Cd4O3S (P-43m, cubic); DFT-PBEsol; volume: 17.9 Å³/atom